Calculated properties

Task: estimate the LDA result for GeSi2C3 (P3m1, no. 156) (remark: doubtful: it includes the strain energy of another functional's geometry).
Answer: enthalpy of formation 0.52 eV atom⁻¹

Q: What does MACE-MPA-0 (machine-learned potential) give for Ba2ZrRuO6 (Fm-3m, no. 225)?
A: The enthalpy of formation is -2.66 eV atom⁻¹.

Task: estimate the PBEsol result for MnCoPdNi (Pmm2, no. 25) ((001) biaxial strain, ε = +3%).
Answer: net spin moment 1.57 Bohr magnetons per atom

Task: estimate the SevenNet-l3i5+D3(BJ) (machine-learned potential) result for Ga5Al3P4As4 (Cm, no. 8).
Answer: Voigt–Reuss–Hill shear modulus 34.58 GPa, Hill Young's modulus E_H 90.12 GPa, ν_VRH 0.303, Vickers hardness H_V from an empirical formula 5.222 GPa, polycrystalline P-wave velocity 5.427 km/s and transverse elastic wave velocity in the polycrystal 2.885 km/s

Task: estimate the WC result for GaIn3O6 (R3, no. 146).
Answer: calculated band gap 0.97 eV

Q: What does PBE+D3(BJ) give for Li2Be2CTe (P4mm, no. 99)?
A: The cell length a is 3.352 Å, the unit-cell edge length c is 6.554 Å, the density is 3.867 g/cm³ and the average nearest-neighbor distance ⟨d_NN⟩ is 2.113 Å.

Task: estimate the SevenNet-l3i5 (machine-learned potential) result for BaCaZr2O6 (Cmmm, no. 65).
Answer: energy relative to the P4/mmm phase -17.95 meV/atom

Task: estimate the PBE result for Sc4Rh3Pd6Ni3 (P-6m2, no. 187).
Answer: net spin moment 0.00 Bohr magnetons per atom